Calculated properties

| compound | symmetry | system | method | remark | result |
|---|---|---|---|---|---|
| zinc-blende CdSe | F-43m | -2.4% uniaxial strain along [111], other dimensions held | r²SCAN | - | energy relative to the unstrained cell 4.817 meV/atom; uniaxial stress, positive in tension -1.994 GPa |
| Cr2Ta2C3 | C2/m | +2% biaxial strain in the (010) plane | SevenNet-l3i5 (machine-learned potential) | - | energy relative to the unstrained cell 10.25 meV/atom; mean in-plane stress, positive in tension 7.439 GPa |
| Al4NAs3 | Amm2 | (001)-plane biaxial strain: +1.5% | r²SCAN | - | energy relative to the unstrained cell 3.101 meV/atom; mean in-plane stress, positive in tension 1.726 GPa |
| Bi2WO6 | Aea2 | -1.5% uniaxial strain along [010] | GGA-PBEsol | - | energy relative to the unstrained cell 0.822 meV/atom; uniaxial stress, positive in tension -1.274 GPa |
| Sn2O3 | P21/c | -0.75% biaxial strain in the (001) plane | r2SCAN+D3(BJ) | - | energy relative to the unstrained cell 1.095 meV/atom; mean in-plane stress, positive in tension -1.699 GPa |
| TlScF6 | R-3 | +3.6% strain along [0001], no Poisson relaxation | WC | - | energy relative to the unstrained cell 1.959 meV/atom; uniaxial stress, positive in tension 1.740 GPa |
| HgZn4Te5 | I-4m2 | +3.6% shear deformation between [100] and [001] | r²SCAN | - | energy relative to the unstrained cell 3.566 meV/atom; shear stress 1.063 GPa |
| Cu2GeS2Te | Imm2 | [010] axis strained uniaxially by +2% | GGA-PBEsol | - | energy relative to the unstrained cell 2.396 meV/atom; uniaxial stress, positive in tension 1.880 GPa |
| ZrTiSe4 | P2/m | (100)-plane biaxial strain: +1.5% | r2SCAN+D3(BJ) | - | energy relative to the unstrained cell 4.479 meV/atom; mean in-plane stress, positive in tension 2.008 GPa |
| SnGeSi4 | I-4m2 | (001)-plane biaxial strain: -2.25% | GGA-PBEsol | - | energy relative to the unstrained cell 10.47 meV/atom; mean in-plane stress, positive in tension -3.344 GPa |
| Ca4H6BrCl | C2/m | (010)-plane biaxial strain: +1.5% | SevenNet-0 (machine-learned potential) | - | energy relative to the unstrained cell 1.379 meV/atom; mean in-plane stress, positive in tension 0.981 GPa |
| Ba3HfZr2O9 | P-3m1 | +2.25% shear deformation between [0001] and [11-20] | GGA-PBEsol | - | energy relative to the unstrained cell 2.562 meV/atom; shear stress 2.512 GPa |
| Ag | - | +1.6% strain along [111], no Poisson relaxation | CHGNet 0.3.0 (machine-learned potential) | - | energy relative to the unstrained cell 1.548 meV/atom; uniaxial stress, positive in tension 1.714 GPa |
| MgCd2Zn4O7 | Cm | (001)-plane biaxial strain: +0.5% | r²SCAN | - | energy relative to the unstrained cell 0.401 meV/atom; mean in-plane stress, positive in tension 1.190 GPa |
| CsInBr2 | R-3m | +0.75% biaxial strain in the (0001) plane | mBEEF | - | energy relative to the unstrained cell 0.165 meV/atom; mean in-plane stress, positive in tension 0.128 GPa |
| gamma-P3N5 | - | -3% strain along [100], no Poisson relaxation | r²SCAN | - | energy relative to the unstrained cell 25.52 meV/atom; uniaxial stress, positive in tension -29.62 GPa |
| AlP | P4_2/mnm | (100)-plane biaxial strain: +1.5% | r²SCAN | - | energy relative to the unstrained cell 4.087 meV/atom; mean in-plane stress, positive in tension 2.087 GPa |
| InGa3P2Sb2 | P-4m2 | -1% biaxial strain in the (001) plane | GGA-PBEsol | - | energy relative to the unstrained cell 1.546 meV/atom; mean in-plane stress, positive in tension -0.989 GPa |
| AlB2P2As | I-4m2 | +3% biaxial strain in the (100) plane | r²SCAN | - | energy relative to the unstrained cell 25.19 meV/atom; mean in-plane stress, positive in tension 8.555 GPa |
| Ge2As2Te5 | P-3m1 | -2.4% biaxial strain in the (10-10) plane, other dimensions held | rVV10 | - | energy relative to the unstrained cell 11.41 meV/atom; mean in-plane stress, positive in tension -2.831 GPa |
| Cs2KCuF6 | Fm-3m | (111)-plane biaxial strain: -2.4% | MACE-MPA-0 (machine-learned potential) | - | energy relative to the unstrained cell 3.924 meV/atom; mean in-plane stress, positive in tension -1.439 GPa |
| Sn5GeSi3C | Cm | (001)-plane biaxial strain: -1.5% | PET-OMat-S (machine-learned potential) | - | energy relative to the unstrained cell 3.607 meV/atom; mean in-plane stress, positive in tension -1.576 GPa |
| InN | F-43m | [110] axis strained uniaxially by -1% | GFN1-xTB (tight binding) | - | energy relative to the unstrained cell 0.451 meV/atom; uniaxial stress, positive in tension -0.842 GPa |
| Mg2La2Pd | I4/mmm | (001)-plane biaxial strain: -1.5% | r²SCAN | doubtful | energy relative to the unstrained cell 2.341 meV/atom |